Relaxed structures from a DFT study of an N vacancy near the interface of Si3N4 on Si(111)

They can include metastable forms and reference structures, such as a clean host or a free molecule. Learned potentials proposed many of the starting structures, and made any amorphous part.

A periodic cell (H25N82Si172, charge -1), relaxed in r2SCAN:
279
Lattice="11.5491 0 0 0 13.3358 0 -0.9832 0.6514 26.3475" pbc="T T T"
Si 1.609 3.394 0.501
Si 7.426 6.516 0.453
Si 11.139 6.695 0.456
Si 3.612 6.934 0.558
Si 1.785 10.191 0.631
Si 11.219 0.318 0.738
Si 5.27 3.604 0.705
Si 5.687 10.215 0.708
Si 3.489 0.19 0.764
Si 9.32 10.244 0.92
Si 9.339 3.395 1.007
Si 7.485 0.186 1.15
Si 1.639 5.698 1.178
Si 11.319 9.009 1.255
Si 7.473 8.863 1.39
Si 3.68 9.109 1.45
Si 5.438 5.769 1.524
Si 1.571 12.398 1.492
Si 3.482 2.384 1.577
Si 7.254 2.479 1.62
Si 9.322 5.676 1.594
Si 5.461 12.409 1.556
Si 11.319 2.419 1.73
Si 9.429 12.424 1.809
Si 1.666 5.699 3.67
Si 11.324 9.02 3.718
Si 7.448 8.987 3.797
Si 3.631 9.061 3.817
Si 3.551 2.385 3.924
Si 9.35 5.719 3.934
Si 5.508 5.752 3.888
Si 1.629 12.395 3.869
Si 5.48 12.408 3.902
Si 7.376 2.414 3.964
Si 11.301 2.387 4.042
Si 9.424 12.393 4.091
Si 1.688 7.913 4.548
Si 3.561 4.621 4.632
Si 9.398 7.956 4.63
Si 7.42 11.25 4.621
Si 3.566 11.273 4.635
Si 5.47 1.28 4.742
Si 7.413 4.629 4.718
Si 11.315 4.638 4.667
Si 5.521 7.959 4.679
Si 11.331 11.211 4.701
Si 1.664 1.252 4.762
Si 9.327 1.305 4.771
Si -0.26 4.62 7.037
Si 3.582 4.598 7.018
Si 1.69 7.919 6.95
Si 9.381 7.946 6.997
Si 5.516 7.957 7.034
Si -0.232 11.266 7.044
Si 3.586 11.27 6.985
Si 7.417 11.275 6.999
Si 1.67 1.258 7.111
Si 5.494 1.267 7.099
Si 9.336 1.275 7.122
Si 7.438 4.616 7.062
Si 9.358 10.172 7.748
Si 1.649 3.504 7.848
Si -0.237 6.841 7.794
Si 3.602 6.807 7.801
Si 7.437 6.842 7.801
Si 1.686 10.146 7.767
Si 5.5 10.182 7.822
Si 5.521 3.505 7.86
Si 9.354 3.499 7.873
Si 3.584 13.45 7.87
Si -0.267 13.5 7.883
Si 7.403 13.482 7.9
Si 1.688 10.176 10.1
Si 9.368 10.179 10.076
Si 1.64 3.502 10.219
Si 5.559 3.495 10.241
Si 9.344 3.477 10.248
Si -0.227 6.848 10.152
Si 3.631 6.776 10.166
Si 7.424 6.828 10.15
Si 5.51 10.177 10.188
Si 3.583 13.421 10.226
Si -0.27 13.52 10.262
Si 7.415 13.463 10.298
Si 3.601 2.344 10.839
Si -0.245 9.101 10.829
Si 9.364 5.737 10.88
Si 3.572 9.008 10.854
Si 7.464 9.06 10.868
Si 1.686 5.737 10.993
Si 9.372 12.343 10.979
Si 1.635 12.356 11.043
Si -0.284 2.428 11.116
Si 5.554 5.709 11.095
Si 5.48 12.35 11.146
Si 7.435 2.345 11.158
Si 3.596 2.34 13.132
Si -0.228 9.176 13.142
Si 9.376 5.808 13.196
Si 3.513 9.006 13.166
Si 7.446 9.086 13.188
Si 9.52 12.271 13.304
Si 1.793 5.758 13.366
Si 1.664 12.406 13.429
Si -0.32 2.548 13.537
Si 5.612 5.728 13.532
Si 7.44 2.321 13.619
Si 5.461 12.29 13.579
Si 9.425 8.052 13.888
Si 1.654 1.366 14.044
Si 5.488 8.065 14.003
Si 7.523 11.26 14.043
Si 3.664 4.473 14.075
Si 1.562 7.983 14.066
Si 9.46 1.08 14.231
Si -0.235 4.991 14.182
Si 3.475 11.087 14.183
Si 5.303 1.197 14.329
Si 7.64 4.656 14.322
Si -0.001 11.205 14.575
H 7.639 11.019 15.518
N 9.75 8.176 15.616
N 3.544 3.906 15.692
N 5.464 8.562 15.664
N 1.911 1.53 15.757
H 7.103 2.144 15.794
N -0.521 5.806 15.806
N 1.159 8.238 15.831
N 3.145 10.358 15.797
N 9.714 0.43 15.852
N 8.089 4.801 16.026
H 9.427 9.053 16.016
N 4.743 1.237 16.06
Si 1.437 9.985 16.17
Si 3.327 2.275 16.309
Si -0.355 7.532 16.317
H 6.16 8.108 16.251
H 1.551 0.787 16.364
Si 10.872 12.517 16.482
H -0.327 3.123 16.617
Si 9.721 4.983 16.617
Si 4.403 9.491 16.633
N 7.126 2.252 16.808
N 10.268 3.369 16.852
Si 8.705 13.43 17.186
Si 7.101 3.946 17.259
Si 4.035 4.418 17.278
N 7.001 13.029 17.27
Si 5.907 1.157 17.363
N 5.638 4.644 17.523
H 3.257 7.599 17.521
H 8.211 7.869 17.533
H 3.535 12.341 17.487
N 9.641 11.958 17.578
N 0.634 13.04 17.612
H 2.001 5.456 17.669
N 5.267 10.531 17.684
N 3.704 8.468 17.802
N 3.262 2.899 17.892
N 0.975 10.387 17.88
N 2.938 5.543 18.046
N -0.664 8.104 18.045
Si 6.626 11.505 18.032
H 0.373 0.581 18.061
N 9.585 5.79 18.138
Si 9.646 2.716 18.286
N 9.377 1.052 18.445
Si 9.307 7.419 18.382
N 3.222 12.122 18.43
N 7.876 10.366 18.511
N 8.17 3.613 18.641
Si 1.54 11.921 18.59
H 10.154 5.382 18.873
N 5.12 1.441 19.011
Si 0.116 9.344 18.965
Si 4.455 11.138 19.141
Si 9.273 11.245 19.066
H 0.162 3.515 19.153
Si 4.463 8.36 19.311
Si 3.755 2.561 19.45
N -0.592 2.9 19.432
N 6.157 8.107 19.367
H 7.331 1.077 19.549
N 5.88 12.062 19.476
Si 7.373 9.254 19.657
Si 3.08 5.578 19.754
Si 8.695 0.672 19.945
H 1.624 1.728 19.904
N 10.376 10.183 19.945
N 8.507 7.774 19.985
Si 7.79 4.178 20.172
N 3.725 7.115 20.171
Si 5.592 13.59 20.153
N 4.061 4.159 20.282
N 6.611 5.417 20.296
N 1.212 9.021 20.293
N 4.143 9.807 20.253
N 8.601 12.33 20.273
N 1.516 11.973 20.355
N 2.422 1.985 20.48
N 1.52 6.118 20.531
Si 6.858 7.014 20.468
Si 2.205 7.701 20.811
H 9.116 7.879 20.804
N 9.282 4.521 20.94
Si 10.378 3.16 21.001
N 9.176 1.816 21.165
N 6.772 3.238 21.236
Si 5.507 4.415 21.224
N 7.203 9.937 21.193
N 4.369 12.993 21.247
Si 1.365 10.509 21.306
N 6.582 0.65 21.561
Si 2.761 12.534 21.562
Si 10.221 10.122 21.731
Si 7.738 11.557 21.673
N 0.34 3.919 21.794
Si 0.665 5.583 21.903
Si 7.613 1.962 21.973
Si 3.765 9.665 22.013
N 6.539 7.362 22.138
Si 2.054 1.969 22.194
N 2.739 10.96 22.284
N 2.716 8.282 22.363
Si 9.425 5.044 22.525
N 10.707 6.214 22.519
Si 6.599 8.987 22.527
N 0.159 10.449 22.469
N 9.125 11.184 22.557
Si 5.485 13.143 22.554
N 9.618 8.714 22.725
N 2.407 13.678 22.74
N 5.182 4.996 22.87
N 6.527 11.893 22.985
H 2.608 5.502 23.105
N 5.073 9.557 23.055
N 0.586 1.923 23.191
N 3.321 2.697 23.237
N 8.05 5.512 23.321
N 1.686 5.901 23.285
N 9.95 3.631 23.42
Si 6.453 6.123 23.385
Si 0.097 3.531 23.497
Si 10.482 7.496 23.635
N 7.808 1.91 23.673
Si 1.973 7.566 23.763
Si 8.912 9.942 23.751
Si 3.285 1.071 24.005
Si 4.381 3.857 23.996
N 4.954 13.911 23.997
N 0.423 8.231 24.116
N 7.296 9.548 24.058
Si 0.198 9.973 24.136
Si 5.947 10.662 24.056
Si 6.346 1.528 24.556
Si 9.116 2.681 24.591
Si 0.58 1.708 24.898
N 5.592 2.988 24.867
N 10.178 10.198 24.866
H 2.039 11.212 24.949
Si 8.35 5.714 25.002
H 3.906 7.997 24.958
N 9.678 6.891 25.117
N 0.636 3.488 25.169
H 6.276 3.664 25.207
N 6.726 6.462 25.151
N 2.963 7.677 25.161
N 1.138 10.851 25.239
H 4.949 12.262 25.211
H 3.335 5.554 25.319
H 10.136 11.124 25.276
N 2.159 0.987 25.371
N 10.342 1.474 25.356
N 3.859 4.69 25.39
N 5.063 11.259 25.37
N 8.53 4.046 25.603
H 7.658 13.327 25.602
H 8.142 11.287 25.832
N 7.051 0.759 25.86

A periodic cell (H25N82Si172, charge +1), relaxed in r2SCAN:
279
Lattice="11.5491 0 0 0 13.3358 0 -0.9832 0.6514 26.3475" pbc="T T T"
Si 7.431 6.514 0.448
Si 1.611 3.397 0.521
Si 11.146 6.694 0.472
Si 3.623 6.949 0.56
Si 1.78 10.196 0.648
Si 11.203 0.313 0.73
Si 5.278 3.616 0.702
Si 5.686 10.218 0.708
Si 3.484 0.193 0.762
Si 9.317 10.244 0.921
Si 9.363 3.383 0.959
Si 7.478 0.19 1.14
Si 1.651 5.704 1.178
Si 11.316 9.011 1.264
Si 7.473 8.864 1.385
Si 5.444 5.777 1.524
Si 3.681 9.118 1.455
Si 1.565 12.406 1.49
Si 3.496 2.386 1.575
Si 7.27 2.489 1.592
Si 9.326 5.664 1.578
Si 5.458 12.413 1.551
Si 11.324 2.411 1.723
Si 9.418 12.427 1.803
Si 1.678 5.704 3.665
Si 11.328 9.025 3.722
Si 7.452 8.992 3.792
Si 3.639 9.068 3.817
Si 3.567 2.39 3.927
Si 7.394 2.429 3.941
Si 9.356 5.719 3.922
Si 5.517 5.76 3.887
Si 1.631 12.405 3.866
Si 5.488 12.417 3.895
Si 11.306 2.388 4.034
Si 9.426 12.4 4.085
Si 1.697 7.917 4.54
Si 3.571 4.628 4.628
Si 11.321 4.64 4.649
Si 9.401 7.959 4.621
Si 3.573 11.283 4.62
Si 7.425 11.256 4.612
Si 5.498 1.289 4.732
Si 7.422 4.637 4.709
Si 5.527 7.967 4.678
Si 11.333 11.219 4.692
Si 1.673 1.261 4.756
Si 9.332 1.31 4.761
Si 1.702 7.919 6.938
Si -0.252 4.622 7.017
Si 3.594 4.607 7.014
Si 5.524 7.965 7.032
Si 9.386 7.955 6.993
Si -0.226 11.277 7.034
Si 3.6 11.283 6.966
Si 7.426 11.282 6.992
Si 1.682 1.27 7.107
Si 5.531 1.279 7.096
Si 9.346 1.286 7.113
Si 7.448 4.63 7.053
Si 1.699 10.154 7.728
Si 9.364 10.187 7.742
Si 1.656 3.517 7.839
Si -0.23 6.84 7.766
Si 3.614 6.813 7.801
Si 7.443 6.853 7.801
Si 5.508 10.194 7.811
Si 3.613 13.468 7.832
Si 5.537 3.519 7.853
Si 9.361 3.509 7.86
Si -0.261 13.511 7.871
Si 7.435 13.479 7.917
Si -0.224 6.83 10.116
Si 1.705 10.183 10.052
Si 9.375 10.19 10.074
Si 1.646 3.524 10.211
Si 5.571 3.519 10.233
Si 9.346 3.49 10.236
Si 3.642 6.785 10.17
Si 7.428 6.843 10.153
Si 5.514 10.192 10.177
Si 3.629 13.452 10.176
Si -0.252 13.538 10.253
Si 7.452 13.455 10.335
Si -0.228 9.086 10.744
Si 3.612 2.367 10.808
Si 3.575 9.023 10.838
Si 9.365 5.746 10.879
Si 7.463 9.078 10.864
Si 1.683 12.38 10.941
Si 1.69 5.756 10.993
Si 9.429 12.334 11.042
Si 7.441 2.354 11.145
Si -0.283 2.451 11.101
Si 5.565 5.725 11.115
Si 5.494 12.362 11.141
Si -0.222 9.115 13.034
Si 3.592 2.378 13.097
Si 3.503 9.036 13.148
Si 9.377 5.829 13.199
Si 7.426 9.098 13.186
Si 1.671 12.418 13.292
Si 1.785 5.799 13.373
Si 9.528 12.255 13.421
Si -0.305 2.591 13.527
Si 7.462 2.324 13.605
Si 5.617 5.736 13.57
Si 5.455 12.318 13.578
Si 9.405 8.077 13.877
Si 1.648 1.372 13.971
Si 5.462 8.095 14.012
Si 3.644 4.501 14.072
Si 1.561 8.033 14.075
Si 7.496 11.245 14.115
Si -0.238 5.042 14.202
Si 3.442 11.126 14.158
Si 9.517 1.102 14.269
Si 5.279 1.231 14.3
Si 7.668 4.656 14.344
Si -0.028 11.13 14.263
N 9.722 8.238 15.596
N 5.391 8.702 15.634
H 7.588 11.007 15.591
N 1.87 1.49 15.704
N 3.466 3.928 15.688
H 6.958 2.17 15.77
N -0.52 5.865 15.832
N 1.095 8.37 15.817
N 3.011 10.472 15.789
N 9.63 0.615 15.979
N 4.693 1.32 16.034
H 9.404 9.121 15.99
N 8.163 4.725 16.057
H 1.584 0.666 16.223
H 6.168 8.412 16.224
Si 1.315 10.104 16.213
Si 3.241 2.301 16.284
Si -0.394 7.608 16.317
Si 4.295 9.584 16.617
H -0.199 3.192 16.706
Si 9.78 5.007 16.681
N 7.161 2.141 16.787
Si 8.264 0.74 16.995
N 10.419 3.436 17.018
N 6.882 13.081 17.235
Si 7.185 3.911 17.286
Si 4.023 4.385 17.269
Si 5.725 1.145 17.389
Si 10.526 13.225 17.381
N 5.657 4.433 17.467
H 3.21 7.663 17.499
H 8.191 7.862 17.51
H 3.447 12.338 17.481
H 2.07 5.547 17.617
N 5.197 10.606 17.652
N 9.892 11.778 17.715
N 3.642 8.535 17.789
N 0.636 13.302 17.848
N 3.19 2.89 17.881
N 0.938 10.472 17.914
H 1.031 0.887 18.009
N 2.995 5.56 18.034
N 10.856 8.145 18.036
Si 6.598 11.528 18.013
N 9.564 5.811 18.189
N 9.418 1.017 18.374
Si 9.787 2.766 18.43
Si 9.28 7.452 18.389
N 3.169 12.194 18.448
N 7.829 10.385 18.496
N 8.225 3.533 18.664
Si 1.491 11.979 18.666
H 10.161 5.451 18.928
N 5.056 1.456 19.012
Si 0.068 9.385 18.986
Si 4.414 11.187 19.141
Si 9.261 11.202 19.098
N 6.116 8.121 19.346
Si 4.425 8.406 19.293
H 7.366 1.097 19.448
H 0.273 3.332 19.412
N 5.853 12.1 19.445
Si 3.691 2.597 19.454
N -0.545 2.775 19.633
Si 7.328 9.272 19.645
Si 3.073 5.611 19.748
Si 8.663 0.622 19.952
H 1.731 1.442 19.985
N 8.467 7.795 19.972
N 10.316 10.113 20.008
Si 7.814 4.175 20.185
N 6.623 5.415 20.25
N 3.702 7.154 20.151
N 4.118 9.85 20.243
Si 5.502 13.585 20.154
N 4.048 4.179 20.26
N 1.197 9.041 20.283
N 8.574 12.305 20.3
Si 6.827 7.024 20.446
N 1.477 11.977 20.408
N 2.406 2.014 20.487
N 1.517 6.125 20.531
Si 2.183 7.721 20.809
H 9.069 7.911 20.795
N 9.312 4.503 20.933
N 9.117 1.77 21.157
Si 10.358 3.09 21.2
N 6.766 3.246 21.213
Si 5.505 4.425 21.203
N 7.176 9.935 21.191
N 4.326 12.939 21.244
Si 1.341 10.497 21.342
N 6.513 0.669 21.511
Si 2.717 12.53 21.608
Si 7.74 11.525 21.702
Si 10.204 10.066 21.771
N 0.443 3.907 21.852
Si 0.717 5.578 21.938
Si 7.558 1.945 21.956
Si 3.75 9.687 22.013
N 6.518 7.355 22.122
Si 2.012 2.031 22.205
N 2.71 10.962 22.322
N 2.702 8.305 22.352
Si 9.429 5.065 22.505
Si 6.578 8.979 22.526
N 0.14 10.416 22.498
Si 5.461 13.133 22.54
N -0.806 6.181 22.558
N 9.115 11.139 22.585
N 2.383 13.721 22.726
N 9.604 8.668 22.757
N 5.187 4.995 22.851
N 5.061 9.575 23.043
N 6.529 11.909 22.982
H 2.672 5.555 23.104
N 0.546 1.905 23.207
N 3.289 2.727 23.245
N 9.946 3.536 23.277
N 8.065 5.524 23.308
N 1.743 5.928 23.297
Si 6.457 6.12 23.379
Si 0.115 3.53 23.528
N 7.775 1.887 23.646
Si 10.497 7.474 23.666
Si 1.993 7.59 23.775
Si 8.898 9.902 23.782
Si 3.261 1.093 23.997
Si 4.371 3.87 23.993
N 4.928 13.917 23.97
N 0.432 8.22 24.141
N 7.271 9.534 24.059
Si 5.94 10.669 24.055
Si 0.19 9.959 24.168
Si 6.321 1.519 24.549
Si 9.107 2.638 24.541
Si 0.548 1.685 24.908
N 5.578 2.986 24.853
N 10.165 10.166 24.893
Si 8.359 5.711 24.997
H 3.923 8.055 24.972
H 2.022 11.217 24.959
N 6.732 6.451 25.142
N 9.687 6.877 25.134
N 0.597 3.483 25.189
H 6.26 3.657 25.204
N 2.985 7.716 25.166
H 4.934 12.266 25.21
N 10.315 1.452 25.337
H 3.355 5.582 25.319
N 1.124 10.857 25.255
H 10.115 11.095 25.294
N 2.143 0.991 25.369
N 3.871 4.713 25.386
N 5.058 11.265 25.367
N 8.579 4.03 25.545
H 7.632 13.312 25.587
N 7.032 0.75 25.846
H 8.14 11.285 25.831

A periodic cell (H25N82Si172, charge +3), relaxed in r2SCAN:
279
Lattice="11.5491 0 0 0 13.3358 0 -0.9832 0.6514 26.3475" pbc="T T T"
Si 7.437 6.503 0.432
Si 1.614 3.397 0.504
Si 11.146 6.689 0.456
Si 3.621 6.946 0.545
Si 1.785 10.188 0.632
Si 11.196 0.313 0.719
Si 5.274 3.618 0.678
Si 5.693 10.22 0.7
Si 3.478 0.192 0.754
Si 9.319 10.244 0.912
Si 9.359 3.379 0.957
Si 7.479 0.189 1.136
Si 1.66 5.705 1.177
Si 11.324 9.01 1.246
Si 7.484 8.862 1.387
Si 5.46 5.78 1.519
Si 3.699 9.12 1.454
Si 1.571 12.406 1.495
Si 3.506 2.391 1.572
Si 7.274 2.49 1.599
Si 9.341 5.667 1.584
Si 5.461 12.418 1.552
Si 11.341 2.416 1.72
Si 9.425 12.425 1.798
Si 1.675 5.703 3.655
Si 11.329 9.023 3.704
Si 7.453 8.991 3.785
Si 3.637 9.066 3.81
Si 3.567 2.389 3.918
Si 7.391 2.431 3.941
Si 9.353 5.723 3.919
Si 5.515 5.761 3.877
Si 1.628 12.402 3.863
Si 5.484 12.418 3.891
Si 11.303 2.388 4.026
Si 9.424 12.399 4.077
Si 1.701 7.918 4.54
Si 3.576 4.633 4.628
Si 9.41 7.966 4.625
Si 3.579 11.285 4.627
Si 7.431 11.257 4.616
Si 5.504 1.292 4.738
Si 7.426 4.642 4.713
Si 11.328 4.646 4.651
Si 5.535 7.971 4.679
Si 11.338 11.216 4.691
Si 1.68 1.264 4.756
Si 9.336 1.312 4.764
Si 1.699 7.917 6.932
Si -0.256 4.622 7.014
Si 3.59 4.605 7.009
Si 5.521 7.965 7.028
Si 9.382 7.955 6.99
Si -0.23 11.277 7.03
Si 3.597 11.281 6.967
Si 7.422 11.283 6.99
Si 1.679 1.269 7.102
Si 5.528 1.278 7.096
Si 9.344 1.285 7.112
Si 7.444 4.629 7.052
Si 1.703 10.152 7.733
Si 9.368 10.19 7.75
Si 1.659 3.52 7.843
Si -0.226 6.843 7.771
Si 3.618 6.816 7.803
Si 7.448 6.855 7.806
Si 5.513 10.195 7.82
Si 3.617 13.47 7.841
Si 5.54 3.522 7.86
Si 9.365 3.511 7.866
Si -0.256 13.511 7.876
Si 7.44 13.481 7.925
Si -0.23 6.828 10.116
Si 1.702 10.183 10.053
Si 9.37 10.19 10.077
Si 1.64 3.523 10.21
Si 5.566 3.517 10.234
Si 9.339 3.486 10.236
Si 3.638 6.782 10.167
Si 7.421 6.84 10.154
Si 5.509 10.192 10.181
Si 3.626 13.448 10.18
Si -0.254 13.539 10.252
Si 7.449 13.453 10.335
Si 3.612 2.368 10.816
Si 3.579 9.022 10.847
Si -0.224 9.088 10.753
Si 9.367 5.745 10.885
Si 7.467 9.076 10.873
Si 1.685 12.38 10.949
Si 1.692 5.758 10.997
Si -0.281 2.452 11.11
Si 5.565 5.725 11.124
Si 9.434 12.337 11.05
Si 7.442 2.355 11.155
Si 5.498 12.363 11.152
Si -0.232 9.116 13.038
Si 3.585 2.372 13.1
Si 9.364 5.823 13.201
Si 3.496 9.036 13.154
Si 7.418 9.095 13.189
Si 1.667 12.412 13.297
Si 1.777 5.802 13.371
Si 9.529 12.251 13.423
Si -0.312 2.591 13.528
Si 7.455 2.321 13.607
Si 5.609 5.734 13.571
Si 5.455 12.315 13.583
Si 9.406 8.074 13.885
Si 1.648 1.369 13.979
Si 5.46 8.097 14.022
Si 3.643 4.498 14.081
Si 1.56 8.038 14.089
Si 7.504 11.241 14.124
Si -0.239 5.051 14.213
Si 3.445 11.126 14.171
Si 9.518 1.103 14.28
Si 5.278 1.232 14.31
Si -0.024 11.127 14.277
Si 7.666 4.655 14.355
N 9.725 8.238 15.596
N 5.394 8.7 15.639
H 7.6 11 15.596
N 1.87 1.486 15.704
N 3.461 3.925 15.689
H 6.956 2.165 15.774
N -0.52 5.865 15.831
N 1.095 8.37 15.82
N 3.015 10.468 15.791
N 9.628 0.61 15.977
N 4.693 1.321 16.034
H 9.392 9.11 16
N 8.161 4.726 16.058
H 1.557 0.68 16.238
H 6.169 8.404 16.231
Si 1.323 10.101 16.228
Si 3.237 2.299 16.291
Si -0.394 7.609 16.328
Si 4.299 9.581 16.628
H -0.189 3.205 16.717
Si 9.779 5.006 16.684
N 7.162 2.137 16.788
Si 8.261 0.733 16.998
N 10.413 3.43 17
N 6.878 13.077 17.234
Si 7.182 3.907 17.288
Si 4.02 4.385 17.273
Si 5.725 1.143 17.395
Si 10.526 13.224 17.387
N 5.654 4.431 17.458
H 3.215 7.655 17.503
H 8.194 7.855 17.509
H 3.452 12.345 17.486
H 2.067 5.545 17.619
N 5.198 10.605 17.656
N 9.889 11.776 17.708
N 3.639 8.532 17.791
N 0.637 13.304 17.849
N 3.187 2.889 17.884
N 0.939 10.474 17.917
H 1.02 0.891 18.032
N 2.994 5.561 18.032
N 10.856 8.145 18.038
Si 6.598 11.526 18.02
N 9.571 5.809 18.19
N 9.419 1.016 18.372
Si 9.785 2.765 18.418
Si 9.28 7.45 18.394
N 7.83 10.383 18.495
N 3.171 12.194 18.451
N 8.226 3.533 18.659
Si 1.495 11.982 18.671
H 10.172 5.45 18.927
N 5.055 1.455 19.014
Si 0.068 9.385 18.99
Si 4.414 11.187 19.146
Si 9.262 11.202 19.096
N 6.116 8.122 19.344
Si 4.425 8.405 19.296
H 0.277 3.336 19.391
H 7.37 1.099 19.45
Si 3.689 2.594 19.457
N 5.853 12.099 19.451
N -0.54 2.779 19.613
Si 7.328 9.272 19.646
Si 3.072 5.61 19.748
Si 8.667 0.622 19.953
H 1.727 1.44 19.986
N 8.466 7.794 19.974
N 10.316 10.114 20.007
Si 7.814 4.175 20.181
N 6.622 5.414 20.245
N 3.702 7.151 20.154
N 4.117 9.848 20.246
Si 5.504 13.585 20.158
N 4.046 4.177 20.258
N 1.197 9.041 20.284
N 8.577 12.305 20.298
Si 6.826 7.022 20.442
N 1.478 11.978 20.411
N 2.404 2.009 20.488
N 1.515 6.125 20.527
Si 2.183 7.72 20.807
H 9.068 7.908 20.797
N 9.313 4.501 20.928
N 9.125 1.772 21.157
Si 10.364 3.093 21.177
N 6.767 3.245 21.208
Si 5.505 4.422 21.196
N 7.178 9.935 21.193
N 4.327 12.943 21.249
Si 1.342 10.497 21.342
N 6.518 0.668 21.514
Si 2.72 12.527 21.611
Si 7.741 11.527 21.701
N 0.431 3.907 21.843
Si 10.203 10.07 21.769
Si 0.711 5.578 21.929
Si 7.562 1.947 21.952
Si 3.75 9.685 22.014
N 6.517 7.354 22.119
Si 2.014 2.022 22.204
N 2.71 10.96 22.326
N 2.7 8.302 22.353
Si 9.43 5.062 22.499
Si 6.579 8.977 22.525
N 0.139 10.416 22.497
Si 5.465 13.134 22.543
N -0.81 6.184 22.55
N 9.115 11.142 22.587
N 2.382 13.717 22.733
N 5.187 4.99 22.847
N 9.602 8.67 22.758
N 5.061 9.57 23.047
N 6.53 11.908 22.986
H 2.664 5.552 23.096
N 0.546 1.906 23.204
N 3.288 2.725 23.246
N 9.945 3.548 23.293
N 8.061 5.519 23.302
N 1.735 5.922 23.295
Si 6.454 6.117 23.367
Si 0.111 3.531 23.519
N 7.771 1.897 23.646
Si 10.495 7.474 23.656
Si 1.985 7.586 23.766
Si 8.897 9.904 23.781
Si 3.265 1.092 23.995
Si 4.37 3.871 23.985
N 4.931 13.918 23.976
N 0.427 8.218 24.147
N 7.272 9.532 24.064
Si 5.941 10.667 24.052
Si 0.187 9.956 24.162
Si 6.318 1.528 24.547
Si 9.102 2.644 24.538
Si 0.549 1.685 24.9
N 5.571 2.992 24.866
N 10.166 10.174 24.898
H 2.021 11.223 24.943
Si 8.357 5.709 24.984
H 3.913 8.069 24.962
N 6.731 6.446 25.138
N 9.685 6.873 25.13
N 0.599 3.483 25.185
H 6.262 3.666 25.195
N 2.982 7.715 25.162
H 4.929 12.265 25.202
N 10.314 1.456 25.34
H 3.354 5.595 25.303
N 1.13 10.852 25.25
H 10.12 11.118 25.264
N 2.142 0.992 25.37
N 3.862 4.721 25.376
N 5.062 11.266 25.368
N 8.573 4.033 25.553
H 7.629 13.32 25.579
N 7.037 0.761 25.846
H 8.133 11.286 25.826
